o-HfO$_2$ (space group Pca2$_1$), Mg-Si pair (MgHf–SiHf), C1-symmetric defect with net charge -2 by PBEsol at r2SCAN's lattice (remark: the structure may be metastable in r2SCAN) → mean Si–O distance (defect Si to 2 O neighbours) 1.696 Å